Computed values

| Compound | System | Functional | Remark | net growth per cycle of platinum at a deposition temperature of 200 °C [atoms/nm²] | net growth per cycle of platinum at a deposition temperature of 300 °C [atoms/nm²] |
|---|---|---|---|---|---|
| CpPtMe3/H2 thermal ALD of Pt on Pt(111) | doses: 10 Pa for 2 s then 100 Pa for 10 s, with 5 s purges | a mean-field microkinetic model on rev-vdW-DF2 (worse than guessing on published processes) | this model missed its lab check; the precursor already loosens a ligand as it lands; the model has no sink for the precursor's carbon, so any that stays limits growth; no growth of Pt, with solid C favoured; that may be false, as this functional puts deposition too far uphill; a gap in growth may be false, as a full layer can jam in the model | 0.0068 | 0.017 |